| crystal | symmetry | case | method | remark | result |
|---|---|---|---|---|---|
| LaAuO3 | Pbcm | holes | HSE06 + SOC | - | thermoelectric power (TEP) at 600 K with doping of 1e+18 per cubic centimetre 758 μV K⁻¹; thermoelectric power (TEP) at 600 K with doping of 1e+19 per cubic centimetre 559 μV K⁻¹; thermoelectric power (TEP) at 600 K with doping of 1e+20 per cubic centimetre 361 μV K⁻¹; thermoelectric power (TEP) at 600 K with doping of 1e+21 per cubic centimetre 166 μV K⁻¹ |
| tetragonal Mg₂Ca₂GeSi | P4mm | p-type conduction | HSE06 + SOC | - | thermoelectric power (TEP) at 600 K with doping of 1e+18 per cubic centimetre 218 μV K⁻¹; thermoelectric power (TEP) at 600 K with doping of 1e+19 per cubic centimetre 414 μV K⁻¹; thermoelectric power (TEP) at 600 K with doping of 1e+20 per cubic centimetre 242 μV K⁻¹; thermoelectric power (TEP) at 600 K with doping of 1e+21 per cubic centimetre 67 μV K⁻¹ |
| monoclinic TiSrGe₂O₇ | C2 | p-type conduction | HSE06 + SOC | - | thermoelectric power (TEP) at 600 K with doping of 1e+18 per cubic centimetre 769 μV K⁻¹; thermoelectric power (TEP) at 600 K with doping of 1e+19 per cubic centimetre 571 μV K⁻¹; thermoelectric power (TEP) at 600 K with doping of 1e+20 per cubic centimetre 374 μV K⁻¹; thermoelectric power (TEP) at 600 K with doping of 1e+21 per cubic centimetre 190 μV K⁻¹ |
| tetragonal Cd₃Mg₂Se₅ | I4̄m2 | p-type conduction | r²SCAN + SOC | - | thermoelectric power (TEP) at 600 K with doping of 1e+18 per cubic centimetre 638 μV K⁻¹; thermoelectric power (TEP) at 600 K with doping of 1e+19 per cubic centimetre 440 μV K⁻¹; thermoelectric power (TEP) at 600 K with doping of 1e+20 per cubic centimetre 251 μV K⁻¹; thermoelectric power (TEP) at 600 K with doping of 1e+21 per cubic centimetre 102 μV K⁻¹ |
| Ag2MgO4 | I41/a | holes | r²SCAN + SOC | The undoped crystal's own electrons and holes change the coefficient by 10 μV/K or more up to 10¹⁸ per cm³ at 900 K, and the second set's often at heavier doping and lower temperature too. Those values hang on the gap, and on giving electrons and holes the same relaxation time. r2SCAN usually makes a gap too narrow; The holes are so heavy that they may hop rather than move in bands, which the calculation assumes | thermoelectric power (TEP) at 600 K with doping of 1e+18 per cubic centimetre 868 μV K⁻¹; thermoelectric power (TEP) at 600 K with doping of 1e+19 per cubic centimetre 670 μV K⁻¹; thermoelectric power (TEP) at 600 K with doping of 1e+20 per cubic centimetre 472 μV K⁻¹; thermoelectric power (TEP) at 600 K with doping of 1e+21 per cubic centimetre 276 μV K⁻¹ |
| NbBO4 | I41/amd | electrons | r²SCAN + SOC | - | thermoelectric power (TEP) at 600 K with doping of 1e+18 per cubic centimetre -822 μV K⁻¹; thermoelectric power (TEP) at 600 K with doping of 1e+19 per cubic centimetre -624 μV K⁻¹; thermoelectric power (TEP) at 600 K with doping of 1e+20 per cubic centimetre -426 μV K⁻¹; thermoelectric power (TEP) at 600 K with doping of 1e+21 per cubic centimetre -229 μV K⁻¹ |
| trigonal Cd₂TeSe | P3m1 | p-type conduction | r²SCAN + SOC | The undoped crystal's own electrons and holes change the coefficient by 10 μV/K or more up to 10¹⁸ per cm³ at 600 K and up to 10¹⁹ at 900 K, and the second set's often at heavier doping and lower temperature too. Those values, of which some even have their sign reversed, hang on the gap, and on giving electrons and holes the same relaxation time. r2SCAN usually makes a gap too narrow. HSE06 gives these bands a gap of 0.78 eV | thermoelectric power (TEP) at 600 K with doping of 1e+18 per cubic centimetre 441 μV K⁻¹; thermoelectric power (TEP) at 600 K with doping of 1e+19 per cubic centimetre 318 μV K⁻¹; thermoelectric power (TEP) at 600 K with doping of 1e+20 per cubic centimetre 151 μV K⁻¹; thermoelectric power (TEP) at 600 K with doping of 1e+21 per cubic centimetre 53 μV K⁻¹ |
| α-tungsten trioxide | P4/ncc | p-type conduction | HSE06 + SOC | - | thermoelectric power (TEP) at 600 K with doping of 1e+18 per cubic centimetre 861 μV K⁻¹; thermoelectric power (TEP) at 600 K with doping of 1e+19 per cubic centimetre 662 μV K⁻¹; thermoelectric power (TEP) at 600 K with doping of 1e+20 per cubic centimetre 464 μV K⁻¹; thermoelectric power (TEP) at 600 K with doping of 1e+21 per cubic centimetre 267 μV K⁻¹ |
| orthorhombic HgAg₂GeO₄ | Fmm2 | electron carriers | r²SCAN + SOC | The undoped crystal's own electrons and holes change the coefficient by 10 μV/K or more up to 10¹⁹ per cm³ at 300 K, up to 10²⁰ at 600 K and up to 10²⁰ at 900 K, and the second set's often at heavier doping and lower temperature too. Those values hang on the overlap, and on giving electrons and holes the same relaxation time. r2SCAN can close a real gap. HSE06 gives these bands a gap of 0.81 eV | thermoelectric power (TEP) at 600 K with doping of 1e+18 per cubic centimetre -48 μV K⁻¹; thermoelectric power (TEP) at 600 K with doping of 1e+19 per cubic centimetre -48 μV K⁻¹; thermoelectric power (TEP) at 600 K with doping of 1e+20 per cubic centimetre -55 μV K⁻¹ |
| orthorhombic ZrLu₂O₅ | Cmcm | electron carriers | HSE06 + SOC | - | thermoelectric power (TEP) at 600 K with doping of 1e+18 per cubic centimetre -492 μV K⁻¹; thermoelectric power (TEP) at 600 K with doping of 1e+19 per cubic centimetre -297 μV K⁻¹; thermoelectric power (TEP) at 600 K with doping of 1e+20 per cubic centimetre -125 μV K⁻¹; thermoelectric power (TEP) at 600 K with doping of 1e+21 per cubic centimetre -63 μV K⁻¹ |
| cubic InBa₂SbO₆ | Fm3̄m | electron carriers | HSE06 + SOC | - | thermoelectric power (TEP) at 600 K with doping of 1e+18 per cubic centimetre -389 μV K⁻¹; thermoelectric power (TEP) at 600 K with doping of 1e+19 per cubic centimetre -200 μV K⁻¹; thermoelectric power (TEP) at 600 K with doping of 1e+20 per cubic centimetre -63 μV K⁻¹ |
| Cu2HgSiSe4 | I-42m | holes | r²SCAN + SOC | The undoped crystal's own electrons and holes change the coefficient by 10 μV/K or more up to 10¹⁸ per cm³ at 300 K, up to 10¹⁹ at 600 K and up to 10²⁰ at 900 K, and the second set's often at heavier doping and lower temperature too. Those values, of which some even have their sign reversed, hang on the gap, and on giving electrons and holes the same relaxation time. r2SCAN usually makes a gap too narrow. HSE06 gives these bands a gap of 0.88 eV | thermoelectric power (TEP) at 600 K with doping of 1e+18 per cubic centimetre -96 μV K⁻¹; thermoelectric power (TEP) at 600 K with doping of 1e+19 per cubic centimetre 275 μV K⁻¹; thermoelectric power (TEP) at 600 K with doping of 1e+20 per cubic centimetre 292 μV K⁻¹; thermoelectric power (TEP) at 600 K with doping of 1e+21 per cubic centimetre 138 μV K⁻¹ |
| tetragonal Au₂ThSi₂ | I4/mmm | electron carriers | r²SCAN + SOC | The undoped crystal's own electrons and holes change the coefficient by 10 μV/K or more up to 10²¹ per cm³ at 300 K, up to 10²¹ at 600 K and up to 10²¹ at 900 K, and the second set's often at heavier doping and lower temperature too. Those values, of which some even have their sign reversed, hang on the overlap, and on giving electrons and holes the same relaxation time. r2SCAN can close a real gap | thermoelectric power (TEP) at 600 K with doping of 1e+18 per cubic centimetre 4 μV K⁻¹; thermoelectric power (TEP) at 600 K with doping of 1e+19 per cubic centimetre 4 μV K⁻¹; thermoelectric power (TEP) at 600 K with doping of 1e+20 per cubic centimetre 4 μV K⁻¹; thermoelectric power (TEP) at 600 K with doping of 1e+21 per cubic centimetre 6 μV K⁻¹ |
| Mg2Si5N8 | Cc | holes | HSE06 + SOC | - | thermoelectric power (TEP) at 600 K with doping of 1e+18 per cubic centimetre 747 μV K⁻¹; thermoelectric power (TEP) at 600 K with doping of 1e+19 per cubic centimetre 548 μV K⁻¹; thermoelectric power (TEP) at 600 K with doping of 1e+20 per cubic centimetre 350 μV K⁻¹; thermoelectric power (TEP) at 600 K with doping of 1e+21 per cubic centimetre 156 μV K⁻¹ |
| Ba4BiAsO | I4mm | electrons | r²SCAN + SOC | The undoped crystal's own electrons and holes change the coefficient by 10 μV/K or more up to 10¹⁸ per cm³ at 600 K and up to 10¹⁹ at 900 K, and the second set's often at heavier doping and lower temperature too. Those values hang on the gap, and on giving electrons and holes the same relaxation time. r2SCAN usually makes a gap too narrow. HSE06 gives these bands a gap of 0.70 eV | thermoelectric power (TEP) at 600 K with doping of 1e+18 per cubic centimetre -431 μV K⁻¹; thermoelectric power (TEP) at 600 K with doping of 1e+19 per cubic centimetre -250 μV K⁻¹; thermoelectric power (TEP) at 600 K with doping of 1e+20 per cubic centimetre -104 μV K⁻¹; thermoelectric power (TEP) at 600 K with doping of 1e+21 per cubic centimetre -64 μV K⁻¹ |
| monoclinic PtP₂S₆ | C2 | p-type conduction | HSE06 + SOC | - | thermoelectric power (TEP) at 600 K with doping of 1e+18 per cubic centimetre 677 μV K⁻¹; thermoelectric power (TEP) at 600 K with doping of 1e+19 per cubic centimetre 480 μV K⁻¹; thermoelectric power (TEP) at 600 K with doping of 1e+20 per cubic centimetre 289 μV K⁻¹; thermoelectric power (TEP) at 600 K with doping of 1e+21 per cubic centimetre 135 μV K⁻¹ |